Computed values

* CdZn2Te3 in P31m, #157: PET-OMat-S (machine-learned potential) elastic stiffness constant C44 15.63 GPa, Hill-averaged Poisson ratio 0.299, polycrystalline P-wave velocity 3.408 km/s, aggregate shear-wave velocity VS 1.826 km/s, ΘD (elastic) 191.8 K